Relaxed structures from a DFT study of these cases:
- bis(cyclopentadienyl)ruthenium adsorbed on hydroxylated rutile SnO2(110), with 4.7 terminal OH and 4.7 bridging OH per nm²
- the reaction O-H* + RuCp2 → O-Ru(C5H5)* + CpH (RuCp2 = bis(cyclopentadienyl)ruthenium) on hydroxylated rutile SnO2(110), with 4.7 terminal OH and 4.7 bridging OH per nm²

They can include metastable forms and reference structures, such as a clean host or a free molecule. Learned potentials proposed many of the starting structures, and made any amorphous part.

A slab (C5H28O108RuSn48, net moment 2 μB), relaxed in r2SCAN+rVV10 with the first 90 atoms held:
190
Lattice="11.7086 0 0 4.0184 10.9974 0 0 0 35" pbc="T T F"
H 0.828 0.143 6.003
H 3.453 1.976 6.006
H 6.062 3.806 6
H 8.692 5.643 6.003
H 11.317 7.475 6.007
H 13.927 9.304 6.001
O 2.922 1.295 6.444
O 5.537 3.125 6.444
O 8.164 4.962 6.444
O 10.786 6.794 6.445
O 13.402 8.622 6.445
O 4.319 10.459 6.444
H 6.565 1.755 6.693
H 9.187 3.588 6.692
H 11.807 5.422 6.694
H 2.718 7.256 6.695
H 5.341 9.089 6.694
H 7.963 10.921 6.693
O 7.095 1.01 7.107
O 9.716 2.843 7.107
O 12.337 4.676 7.109
O 3.249 6.51 7.108
O 5.871 8.343 7.108
O 8.492 10.176 7.108
O 9.669 0.12 8.24
O 12.29 1.953 8.241
O 3.202 3.786 8.242
O 5.824 5.619 8.24
O 8.445 7.452 8.241
O 11.066 9.284 8.242
Sn 2.659 1.777 8.392
Sn 5.279 3.61 8.392
Sn 7.901 5.443 8.391
Sn 10.522 7.275 8.392
Sn 13.143 9.109 8.392
Sn 4.056 10.942 8.392
Sn 8.5 1.793 8.464
Sn 11.122 3.626 8.466
Sn 2.034 5.459 8.466
Sn 4.655 7.292 8.465
Sn 7.277 9.125 8.466
Sn 9.898 10.958 8.466
O 4.719 1.633 8.638
O 7.339 3.466 8.635
O 9.961 5.299 8.638
O 12.582 7.132 8.639
O 3.494 8.965 8.635
O 6.116 10.798 8.637
O 7.262 0.776 9.745
O 9.883 2.609 9.745
O 12.504 4.442 9.746
O 3.417 6.274 9.745
O 6.038 8.107 9.745
O 8.659 9.94 9.746
O 11.658 0.071 10.449
O 2.571 1.904 10.45
O 5.192 3.738 10.449
O 7.813 5.571 10.449
O 10.434 7.403 10.45
O 13.055 9.236 10.45
Sn 1.314 0.911 11.747
O 5.114 1.058 11.712
Sn 3.936 2.744 11.747
O 7.735 2.891 11.712
Sn 6.556 4.577 11.747
O 10.356 4.724 11.713
Sn 9.178 6.41 11.747
O 12.977 6.557 11.713
Sn 11.799 8.243 11.747
O 3.89 8.39 11.713
Sn 14.42 10.076 11.748
O 6.511 10.223 11.714
Sn 7.173 0.905 11.802
Sn 9.794 2.737 11.802
Sn 12.415 4.57 11.802
Sn 3.328 6.403 11.802
Sn 5.949 8.236 11.802
Sn 8.57 10.069 11.802
O 9.226 0.759 11.857
O 11.847 2.592 11.857
O 2.76 4.425 11.857
O 5.381 6.258 11.858
O 8.002 8.091 11.858
O 10.623 9.924 11.857
O 2.657 1.782 13.054
O 5.278 3.615 13.054
O 7.899 5.448 13.054
O 10.52 7.281 13.055
O 13.141 9.114 13.055
O 4.054 10.947 13.054
O 7.13 0.987 13.856
O 9.744 2.813 13.86
O 12.365 4.643 13.859
O 3.276 6.476 13.861
O 5.887 8.306 13.857
O 8.512 10.143 13.85
Sn 5.847 0.021 15.123
Sn 11.696 0.016 15.097
O 9.64 0.165 15.078
Sn 2.605 1.854 15.095
O 12.261 1.996 15.073
Sn 5.229 3.688 15.097
O 3.177 3.83 15.077
Sn 7.852 5.515 15.097
O 5.798 5.665 15.073
Sn 10.471 7.357 15.099
O 8.416 7.497 15.069
Sn 7.234 9.17 15.138
Sn 13.087 9.185 15.102
O 11.036 9.336 15.052
O 4.666 1.698 15.22
Sn 8.472 1.849 15.161
O 7.287 3.527 15.223
Sn 11.088 3.682 15.16
O 9.911 5.372 15.231
Sn 13.707 5.514 15.158
O 12.527 7.201 15.229
Sn 4.616 7.344 15.164
O 3.435 9.03 15.233
O 6.068 10.861 15.222
O 8.63 10.004 16.441
O 7.202 0.831 16.477
O 9.828 2.687 16.479
O 12.456 4.516 16.472
O 3.364 6.352 16.478
O 5.983 8.199 16.478
O 11.61 0.137 17.176
O 2.517 1.97 17.177
O 5.152 3.806 17.181
O 7.757 5.647 17.174
O 10.372 7.532 17.188
O 12.958 9.335 17.195
O 5.042 1.102 18.312
O 7.683 2.969 18.33
O 10.309 4.791 18.295
O 12.928 6.618 18.302
O 3.841 8.457 18.324
Sn 1.265 0.971 18.444
Sn 3.895 2.8 18.431
Sn 9.143 6.46 18.434
Sn 8.507 10.126 18.44
Sn 14.38 10.13 18.444
O 6.469 10.3 18.352
Sn 7.126 1.005 18.5
Sn 9.752 2.815 18.526
Sn 6.521 4.639 18.454
Sn 12.372 4.64 18.516
Sn 3.281 6.472 18.523
Sn 5.898 8.305 18.526
Sn 11.77 8.279 18.48
O 9.204 0.808 18.707
O 11.822 2.64 18.702
O 2.736 4.468 18.698
O 5.353 6.302 18.714
O 7.977 8.137 18.686
O 10.575 9.96 18.965
O 2.664 1.782 19.83
O 5.296 3.566 19.828
O 7.928 5.423 19.825
O 10.553 7.194 19.829
O 13.206 9.046 19.832
O 4.08 10.914 19.828
H 8.46 4.677 20.226
H 11.084 6.415 20.194
H 13.756 8.282 20.2
H 4.615 10.175 20.23
H 3.172 1.079 20.281
H 5.789 2.834 20.269
O 6.8 1.221 20.485
O 9.494 3.285 20.493
O 12.094 5.116 20.484
O 2.998 6.937 20.491
O 5.713 8.789 20.501
O 8.341 10.467 20.502
H 8.952 2.598 20.903
H 11.552 4.426 20.895
H 2.451 6.245 20.89
H 7.729 9.808 20.874
H 5.203 8.101 20.951
Ru 10.334 10.515 21.258
H 11.841 8.013 21.833
H 13.034 10.378 22.244
C 11.394 8.86 22.327
C 12.026 10.128 22.535
H 9.343 8.13 22.72
C 10.076 8.918 22.81
C 11.068 10.991 23.164
C 9.843 10.252 23.297
H 7.201 1.023 23.45
H 8.925 10.624 23.726

A slab (C5H28O108RuSn48), relaxed in r2SCAN+rVV10 with the first 90 atoms held:
190
Lattice="11.7086 0 0 4.0184 10.9974 0 0 0 35" pbc="T T F"
H 0.828 0.143 6.003
H 3.453 1.976 6.006
H 6.062 3.806 6
H 8.692 5.643 6.003
H 11.317 7.475 6.007
H 13.927 9.304 6.001
O 2.922 1.295 6.444
O 5.537 3.125 6.444
O 8.164 4.962 6.444
O 10.786 6.794 6.445
O 13.402 8.622 6.445
O 4.319 10.459 6.444
H 6.565 1.755 6.693
H 9.187 3.588 6.692
H 11.807 5.422 6.694
H 2.718 7.256 6.695
H 5.341 9.089 6.694
H 7.963 10.921 6.693
O 7.095 1.01 7.107
O 9.716 2.843 7.107
O 12.337 4.676 7.109
O 3.249 6.51 7.108
O 5.871 8.343 7.108
O 8.492 10.176 7.108
O 9.669 0.12 8.24
O 12.29 1.953 8.241
O 3.202 3.786 8.242
O 5.824 5.618 8.24
O 8.445 7.452 8.241
O 11.066 9.284 8.242
Sn 2.659 1.777 8.392
Sn 5.279 3.61 8.392
Sn 7.901 5.443 8.391
Sn 10.522 7.275 8.392
Sn 13.143 9.109 8.392
Sn 4.056 10.942 8.392
Sn 8.5 1.793 8.464
Sn 11.122 3.626 8.466
Sn 2.034 5.459 8.466
Sn 4.655 7.292 8.465
Sn 7.277 9.125 8.466
Sn 9.898 10.958 8.466
O 4.719 1.633 8.638
O 7.339 3.466 8.635
O 9.961 5.299 8.638
O 12.582 7.132 8.639
O 3.494 8.965 8.635
O 6.116 10.798 8.637
O 7.262 0.776 9.745
O 9.883 2.609 9.745
O 12.504 4.442 9.746
O 3.417 6.274 9.746
O 6.038 8.107 9.745
O 8.659 9.94 9.746
O 11.658 0.071 10.449
O 2.571 1.904 10.45
O 5.192 3.738 10.449
O 7.813 5.57 10.449
O 10.434 7.403 10.45
O 13.056 9.236 10.45
Sn 1.314 0.911 11.747
O 5.114 1.058 11.712
Sn 3.936 2.744 11.747
O 7.735 2.891 11.712
Sn 6.556 4.577 11.747
O 10.356 4.724 11.713
Sn 9.178 6.41 11.747
O 12.977 6.557 11.713
Sn 11.799 8.243 11.747
O 3.89 8.39 11.713
Sn 14.42 10.076 11.748
O 6.511 10.223 11.714
Sn 7.173 0.904 11.802
Sn 9.794 2.737 11.802
Sn 12.415 4.57 11.802
Sn 3.328 6.403 11.802
Sn 5.949 8.236 11.802
Sn 8.57 10.069 11.802
O 9.226 0.759 11.857
O 11.847 2.592 11.857
O 2.76 4.425 11.858
O 5.381 6.258 11.858
O 8.002 8.091 11.858
O 10.623 9.924 11.857
O 2.657 1.782 13.054
O 5.278 3.615 13.054
O 7.899 5.448 13.054
O 10.52 7.28 13.054
O 13.141 9.114 13.054
O 4.054 10.947 13.054
O 7.133 0.976 13.845
O 9.751 2.806 13.848
O 12.359 4.648 13.847
O 3.273 6.483 13.848
O 5.888 8.315 13.846
O 8.516 10.135 13.842
O 3.171 3.834 15.029
O 5.796 5.672 15.025
O 11.036 9.331 15.032
Sn 5.846 0.017 15.126
Sn 11.698 0.02 15.099
O 9.643 0.164 15.05
Sn 2.613 1.859 15.11
O 12.269 1.999 15.057
Sn 5.228 3.689 15.098
Sn 7.843 5.511 15.113
Sn 10.468 7.353 15.101
O 8.412 7.492 15.055
Sn 7.237 9.172 15.14
Sn 13.088 9.185 15.104
O 4.67 1.693 15.173
Sn 8.471 1.847 15.152
O 7.292 3.524 15.175
Sn 11.088 3.681 15.153
O 9.905 5.367 15.208
Sn 13.708 5.513 15.152
O 12.526 7.2 15.2
Sn 4.618 7.345 15.157
O 3.438 9.033 15.204
O 6.07 10.866 15.204
O 7.212 0.826 16.449
O 12.45 4.523 16.447
O 8.628 9.999 16.43
O 9.838 2.674 16.45
O 3.36 6.358 16.454
O 5.981 8.202 16.452
O 5.148 3.809 17.121
O 11.615 0.146 17.158
O 2.557 1.988 17.177
O 7.727 5.618 17.176
O 10.37 7.514 17.165
O 12.968 9.33 17.17
O 5.062 1.087 18.266
O 7.707 2.95 18.27
O 10.303 4.784 18.25
O 12.924 6.628 18.274
O 3.837 8.462 18.281
O 6.472 10.297 18.303
Sn 1.29 0.981 18.424
Sn 9.124 6.445 18.413
Sn 14.385 10.13 18.432
Sn 7.118 1.004 18.485
Sn 3.945 2.828 18.484
Sn 9.751 2.809 18.506
Sn 6.479 4.595 18.508
Sn 12.363 4.649 18.501
Sn 3.283 6.47 18.513
Sn 5.895 8.31 18.509
Sn 11.763 8.284 18.465
Sn 8.517 10.131 18.452
O 7.974 8.137 18.649
O 9.194 0.797 18.681
O 11.824 2.64 18.653
O 2.708 4.483 18.653
O 5.351 6.327 18.665
O 10.595 9.96 18.874
O 2.663 1.771 19.814
O 5.31 3.546 19.757
O 7.934 5.423 19.812
O 10.537 7.193 19.785
O 13.204 9.057 19.799
O 4.088 10.925 19.791
H 8.462 4.687 20.227
H 11.067 6.425 20.173
H 13.748 8.299 20.187
H 4.619 10.187 20.205
H 3.175 1.068 20.269
O 6.843 1.235 20.496
O 9.529 3.285 20.466
O 12.069 5.118 20.458
O 3.01 6.962 20.467
O 5.692 8.812 20.47
O 8.332 10.514 20.479
H 6.221 1.993 20.553
H 9.034 2.588 20.917
H 11.519 4.434 20.868
H 2.5 6.266 20.904
H 5.189 8.125 20.93
H 7.722 9.86 20.858
Ru 10.293 10.352 21.404
H 11.895 8.014 21.792
C 11.383 8.798 22.326
H 12.962 10.385 22.485
H 9.346 7.911 22.633
C 11.954 10.06 22.69
C 10.022 8.742 22.762
C 10.919 10.814 23.335
C 9.73 10.008 23.377
H 6.981 0.834 23.69
H 8.778 10.315 23.785
